La2Au4Ga3Al (C222, #21), Zn substitutional on Au (site 2 of 3), 1 in every 12 substituted
functional: HISS
density of states within about 0.4 eV of the Fermi level: 0.371 states/eV per atom

RuWO5 (Pmma, #51)
functional: PBEsol
remark: doubtful: the average over energy may be far from the value at the Fermi level itself, and can even change the other way
density of states within about 0.4 eV of the Fermi level: 0.199 states/eV per atom

PdPtSi4 (Fdd2)
functional: r²SCAN
remark: doubtful: the k-mesh, or the interpolation on it, may be too coarse
density of states within about 0.4 eV of the Fermi level: 0.319 states/eV per atom

Ti2Al5 (P-1, #2), neutral N interstitial defect, cell size N_atoms = 28
functional: BEEF-vdW
density of states within about 0.4 eV of the Fermi level: 0.593 states/eV per atom

MnAuZn6 (P4/mmm, #123), Ni substitutional on Au, 1 in every 4 substituted
functional: r²SCAN
density of states within about 0.4 eV of the Fermi level: 0.283 states/eV per atom
spin polarisation near the Fermi level: -23.09 %
net spin moment of the cell: 14.36 μB
largest spin moment on one atom: 3.720 μB

TiCu3Te3Se (R3m, #160), S substitutional on Te, 1 in every 12 substituted
functional: HSE06
remark: doubtful: the cells may differ in a second way, such as a distortion that only some of them made, so their differences needn't come from the stated change
density of states within about 0.4 eV of the Fermi level: 0.379 states/eV per atom

IrO2 (P42/mnm), Re substituting for Ir, 1 in 8
functional: vdW-DF2
density of states within about 0.4 eV of the Fermi level: 0.472 states/eV per atom
spin polarisation near the Fermi level: -1.46 %
largest spin moment on one atom: 0.163 μB

Au4AgZn2Al (R-3m, #166), neutral Au-site vacancy (8-fold site), cell size N_atoms = 32
functional: BEEF-vdW
density of states within about 0.4 eV of the Fermi level: 0.277 states/eV per atom

9R-BaRuO3 (R-3m), In substituting for Ru (site 1 of 2), 1 in 6
functional: HSE06
density of states within about 0.4 eV of the Fermi level: 0.321 states/eV per atom

La2Pd4Ge3As (P4mm, #99)
functional: optB86b-vdW
density of states within about 0.4 eV of the Fermi level: 0.523 states/eV per atom

ScPt2Si2 (P4/nmm, #129)
functional: HSE06
density of states within about 0.4 eV of the Fermi level: 0.340 states/eV per atom

TaPt2S2Se4 (Cm, #8), neutral S-on-Se antisite defect (site 3 of 4), cell size N_atoms = 27
functional: HSE12
density of states within about 0.4 eV of the Fermi level: 0.219 states/eV per atom